Calculated properties

When ScCuBaTe2S [No. 63] is calculated with HSE06+D3, the calculated Eg^dir is 1.46 eV, the calculated band gap with SOC is 0.73 eV, the volumetric mass density is 5.98 g/cc and the formation energy ΔEcp relative to the most competing phases is 24 meV/atom.